Q: What does DFT-r2SCAN give for amorphous Hf43Al37Zr20 oxide (remark: a learned potential made the glass)?
A: The ε(0) is 17.0.

Task: estimate the DFT-r2SCAN result for amorphous Ta71Zr18Al6Si5 oxide (remark: a learned potential made the glass).
Answer: ε(0) 16.9

Task: estimate the DFT-r2SCAN result for glassy 65.3Al₂O₃–34.7HfO₂ (mol%) (remark: a learned potential made the glass).
Answer: ε(0) 10.6

Q: What does DFT-r2SCAN give for glassy 58.9SiO₂–35.8BaO–5.3B₂O₃ (mol%) (remark: a learned potential made the glass)?
A: The ε(0) is 8.08.

Task: estimate the DFT-r2SCAN result for amorphous Si77Ca23 oxide (remark: a learned potential made the glass).
Answer: ε(0) 5.93

Q: What does DFT-r2SCAN give for amorphous Ga30Mg30Al20Zn20 oxide (remark: a learned potential made the glass)?
A: The ε(0) is 10.8.

Q: What does DFT-r2SCAN give for glassy As₁₂Ge₈Se₈₀ (remark: a learned potential made the glass)?
A: The ε(0) is 8.91.

Q: What does DFT-r2SCAN give for amorphous Si50Ge29Mg21 oxide (remark: a learned potential made the glass)?
A: The ε(0) is 5.62.

Task: estimate the DFT-r2SCAN result for glassy 56.2SnO₂–31.5HfO₂–12.4Ga₂O₃ (mol%) (remark: a learned potential made the glass).
Answer: ε(0) 15.4

Q: What does DFT-r2SCAN give for glassy 81ZrO₂–12HfO₂–7MgO (mol%) (remark: a learned potential made the glass)?
A: The ε(0) is 22.3.

Q: What does DFT-r2SCAN give for glassy 29Al₂O₃–47.7HfO₂–23.2SiO₂ (mol%) (remark: a learned potential made the glass)?
A: The ε(0) is 11.3.

Q: What does DFT-r2SCAN give for glassy Hf₀.₇₈Zr₀.₂₂O₁.₄₀₅N₀.₃₉₆ (remark: a learned potential made the glass)?
A: The ε(0) is 23.7.

Q: What does DFT-r2SCAN give for amorphous Ge26As17Sb13Se44 (remark: a learned potential made the glass)?
A: The ε(0) is 17.3.

Task: estimate the DFT-r2SCAN result for glassy 64.9HfO₂–18.2Ta₂O₅–16.9Al₂O₃ (mol%) (remark: a learned potential made the glass).
Answer: ε(0) 17.8

Task: estimate the DFT-r2SCAN result for glassy 89TiO₂–11GeO₂ (mol%) (remark: a learned potential made the glass).
Answer: ε(0) 24.2

Task: estimate the DFT-r2SCAN result for amorphous Hf60Zr28Si12 oxide (remark: a learned potential made the glass).
Answer: ε(0) 18.6